Simulation summary

V2CSi (R-3m), (11-20) surface, 5.7 Å film | DFT (PBEsol) | mean distance to the nearest neighbour 2.085 Å | distance between the film's outermost nuclei 4.438 Å | shortest distance between two atoms 1.949 Å
CoPd<sub>5</sub>I<sub>2</sub> (I4/mmm, #139), 2D sheet, number of layers: 1 | rVV10 | mean distance to the nearest neighbour 2.756 Å | height between the outermost atoms 7.662 Å | lattice constant a 4.029 Å